r2SCAN + T-matrix and Boltzmann transport gives substitutional yttrium on the silicon site (YSi) in 4H-carborundum (polytype 4H, cubic (k) Si site, charge state -1, direction-averaged, carrier scattering of phonons omitted) (remark: this method missed its lab check on dopants that give free carriers; the defect's scattering is probably a little low; rough, as it's largely extrapolated to long waves) a lattice thermal conductivity at 300 K (1e21 defects/cm³) of 55.6 W/(m K).